According to DFT-r2SCAN, TaW5 (C2/m, monoclinic) has a formation energy of -0.07 eV atom⁻¹.
According to AM05, Rb2Se5 (C2/m) (remark: doubtful: it includes the strain energy of another functional's geometry) has a formation energy of -0.59 eV atom⁻¹.
At the optB88-vdW level, TaPt6Pb (P4/mmm, tetragonal) shows a formation energy of -0.39 eV atom⁻¹.
At the SevenNet-0 (machine-learned potential) level, Ag5Pt5Sn2 (Pmmm) shows a formation energy of -0.12 eV atom⁻¹.
At the DFT (LDA) level, AgGaSTe (P3m1, trigonal) (remark: doubtful: it includes the strain energy of another functional's geometry) shows a formation energy of 0.01 eV atom⁻¹.
At the PET-OMat-S (machine-learned potential) level, Sc2GeSe4 (P1, triclinic) (P1 order with 61% unlike pairs) shows a formation energy of -1.23 eV atom⁻¹.
At the PET-MAD-S 1.6 (machine-learned potential) level, Zr3Nb3Ir2 (Pmm2, orthorhombic) shows a formation energy of -0.46 eV atom⁻¹.
At the optPBE-vdW level, Hf2ZnNi3Al2 (P3m1) (remark: doubtful: it includes the strain energy of another functional's geometry) shows a formation energy of -0.55 eV atom⁻¹.